monoclinic Sn4TeSe2S (P2/m) | HSE06 + SOC | thermopower of the undoped material at 300 K assuming DOS-proportional scattering: 38 uV/K | thermopower of the undoped material at 600 K assuming DOS-proportional scattering: 21 uV/K | thermopower of the undoped material at 900 K assuming DOS-proportional scattering: 11 uV/K
Ag3SnP7 (P21/m) | r²SCAN + SOC (remark: The undoped crystal's own electrons and holes change the coefficient by 10 μV/K or more up to 10¹⁸ per cm³ at 600 K and up to 10¹⁹ at 900 K, and the second set's often at heavier doping and lower temperature too. Those values hang on the gap, and on giving electrons and holes the same relaxation time. r2SCAN usually makes a gap too narrow. HSE06 gives these bands a gap of 1.09 eV) | thermopower of the undoped material at 600 K assuming DOS-proportional scattering: -308 uV/K | thermopower of the undoped material at 900 K assuming DOS-proportional scattering: -188 uV/K
monoclinic Ca3Si2P4 (P21/c) | HSE06 + SOC | thermopower of the undoped material at 900 K assuming DOS-proportional scattering: 109 uV/K
orthorhombic Sr2MgBiSb (Cmc21) | HSE06 + SOC | thermopower of the undoped material at 600 K assuming DOS-proportional scattering: -550 uV/K | thermopower of the undoped material at 900 K assuming DOS-proportional scattering: -393 uV/K
stannite-type copper zinc silicon selenide | r²SCAN + SOC (remark: The undoped crystal's own electrons and holes change the coefficient by 10 μV/K or more up to 10¹⁸ per cm³ at 900 K, and the second set's often at heavier doping and lower temperature too. Those values hang on the gap, and on giving electrons and holes the same relaxation time. r2SCAN usually makes a gap too narrow. HSE06 gives these bands a gap of 1.50 eV) | thermopower of the undoped material at 600 K assuming DOS-proportional scattering: -635 uV/K | thermopower of the undoped material at 900 K assuming DOS-proportional scattering: -410 uV/K
orthorhombic BaP4Te2 (Pnma) | r²SCAN + SOC (remark: The undoped crystal's own electrons and holes change the coefficient by 10 μV/K or more up to 10¹⁸ per cm³ at 900 K, and the second set's often at heavier doping and lower temperature too. Those values hang on the gap, and on giving electrons and holes the same relaxation time. r2SCAN usually makes a gap too narrow. HSE06 gives these bands a gap of 1.64 eV) | thermopower of the undoped material at 900 K assuming DOS-proportional scattering: -536 uV/K
In2SnTe (I-42d) | r²SCAN + SOC (remark: The undoped crystal's own electrons and holes change the coefficient by 10 μV/K or more up to 10¹⁹ per cm³ at 300 K, up to 10¹⁹ at 600 K and up to 10²⁰ at 900 K, and the second set's often at heavier doping and lower temperature too. Those values, of which some even have their sign reversed, hang on the gap, and on giving electrons and holes the same relaxation time. r2SCAN usually makes a gap too narrow. HSE06 gives these bands a gap of 0.19 eV) | thermopower of the undoped material at 300 K assuming DOS-proportional scattering: -22 uV/K | thermopower of the undoped material at 600 K assuming DOS-proportional scattering: -9 uV/K | thermopower of the undoped material at 900 K assuming DOS-proportional scattering: -10 uV/K
BeSiP2 (I-42d) | HSE06 + SOC | thermopower of the undoped material at 900 K assuming DOS-proportional scattering: -418 uV/K
tetragonal CaAl2Te4 (P4/nbm) | HSE06 + SOC | thermopower of the undoped material at 900 K assuming DOS-proportional scattering: -955 uV/K
orthorhombic In3GaO6 (Cmc21) | r²SCAN + SOC (remark: The undoped crystal's own electrons and holes change the coefficient by 10 μV/K or more up to 10¹⁸ per cm³ at 900 K, and the second set's often at heavier doping and lower temperature too. Those values hang on the gap, and on giving electrons and holes the same relaxation time. r2SCAN usually makes a gap too narrow. HSE06 gives these bands a gap of 2.24 eV) | thermopower of the undoped material at 900 K assuming DOS-proportional scattering: -698 uV/K
AuAsSe (Pca21) | r²SCAN + SOC (remark: The undoped crystal's own electrons and holes change the coefficient by 10 μV/K or more up to 10¹⁹ per cm³ at 600 K and up to 10¹⁹ at 900 K, and the second set's often at heavier doping and lower temperature too. Those values, of which some even have their sign reversed, hang on the gap, and on giving electrons and holes the same relaxation time. r2SCAN usually makes a gap too narrow. HSE06 gives these bands a gap of 0.71 eV) | thermopower of the undoped material at 300 K assuming DOS-proportional scattering: -582 uV/K | thermopower of the undoped material at 600 K assuming DOS-proportional scattering: -318 uV/K | thermopower of the undoped material at 900 K assuming DOS-proportional scattering: -212 uV/K
orthorhombic SrCu2GeSe4 (Ama2) | r²SCAN + SOC (remark: The undoped crystal's own electrons and holes change the coefficient by 10 μV/K or more up to 10¹⁹ per cm³ at 900 K, and the second set's often at heavier doping and lower temperature too. Those values hang on the gap, and on giving electrons and holes the same relaxation time. r2SCAN usually makes a gap too narrow. HSE06 gives these bands a gap of 1.70 eV) | thermopower of the undoped material at 600 K assuming DOS-proportional scattering: -510 uV/K | thermopower of the undoped material at 900 K assuming DOS-proportional scattering: -357 uV/K
cubic HgCd3Te4 (P-43m) | r²SCAN + SOC (remark: The undoped crystal's own electrons and holes change the coefficient by 10 μV/K or more up to 10¹⁸ per cm³ at 600 K and up to 10¹⁹ at 900 K, and the second set's often at heavier doping and lower temperature too. Those values, of which some even have their sign reversed, hang on the gap, and on giving electrons and holes the same relaxation time. r2SCAN usually makes a gap too narrow. HSE06 gives these bands a gap of 0.82 eV) | thermopower of the undoped material at 300 K assuming DOS-proportional scattering: -792 uV/K | thermopower of the undoped material at 600 K assuming DOS-proportional scattering: -384 uV/K | thermopower of the undoped material at 900 K assuming DOS-proportional scattering: -251 uV/K
tetragonal AgCu2SbS4 (I-42m) | r²SCAN + SOC (remark: The undoped crystal's own electrons and holes change the coefficient by 10 μV/K or more up to 10¹⁹ per cm³ at 300 K, up to 10²⁰ at 600 K and up to 10²⁰ at 900 K, and the second set's often at heavier doping and lower temperature too. Those values, of which some even have their sign reversed, hang on the gap, and on giving electrons and holes the same relaxation time. r2SCAN usually makes a gap too narrow. HSE06 gives these bands a gap of 0.72 eV) | thermopower of the undoped material at 300 K assuming DOS-proportional scattering: -49 uV/K | thermopower of the undoped material at 600 K assuming DOS-proportional scattering: -27 uV/K | thermopower of the undoped material at 900 K assuming DOS-proportional scattering: -18 uV/K
orthorhombic CuAlSnS4 (Imma) | r²SCAN + SOC (remark: The undoped crystal's own electrons and holes change the coefficient by 10 μV/K or more up to 10¹⁸ per cm³ at 600 K and up to 10¹⁹ at 900 K, and the second set's often at heavier doping and lower temperature too. Those values, of which some even have their sign reversed, hang on the gap, and on giving electrons and holes the same relaxation time. r2SCAN usually makes a gap too narrow. HSE06 gives these bands a gap of 1.46 eV) | thermopower of the undoped material at 600 K assuming DOS-proportional scattering: -698 uV/K | thermopower of the undoped material at 900 K assuming DOS-proportional scattering: -492 uV/K
tetragonal Al2CS (P-4m2) | HSE06 + SOC | thermopower of the undoped material at 600 K assuming DOS-proportional scattering: -952 uV/K | thermopower of the undoped material at 900 K assuming DOS-proportional scattering: -678 uV/K